First-principles data

Crystal	Case	Theory	Remark	Arrhenius activation energy of the reaction from the adsorbed state (250 °C) [eV]	Log10 of the rate constant of the reaction from the adsorbed state in s⁻¹ (250 °C)
amorphous Si3N4 with 4.3 NH2 and 4.3 NH per nm², carrying the product of Ru(PhEt)(Et-chd) → Ru(PhEt)* + Et-chd	reaction Ru(PhEt)* + H2 → Ru(PhEt)(H2) (which leaves the surface, with the co-reactant's H-H bond parted), in-plane cell area 1.16 nm², pressure of the gas 10 Pa	transition-state theory on HSE06-D3(BJ)//r2SCAN+rVV10	not checked against measurements; a higher saddle may lie on the way; a lower path may exist; a spin crossing wasn't calculated; an upper limit; includes a rearrangement of the surface; its edge-sharing tetrahedra may be unusually reactive; its electronic state is in doubt; one patch of a glass that a learned potential made; the precursor's own reaction is doubtful; the reference surface relaxed to a lower form; the slab has a lower form; the surface rearranged as it relaxed	0.54	5.5